| Formula | Case | Method | Remark | E_seg, L8 → L1 (negative if favorable) [eV] | Segregation energy E(L4) − E(L8) [eV] |
|---|---|---|---|---|---|
| H-terminated Si(111) | neutral S atom on Si's site, 1.15 nm² simulation cell | RPBE//r2SCAN+rVV10 | r2SCAN+rVV10 missed its lab check; the dopant has lost some of that site's bonds | -0.28 | 0.02 |